Computed values

Crystal & Symmetry & Case & Theory & Mean separation of the defect's phosphorus atom from 3 neighbouring oxygen atoms [Å] \\
\hline
monoclinic HfO2 & P21/c & P on Hf's site, charge -1, C1 symmetry & PBEsol at r2SCAN's lattice & 1.684 \\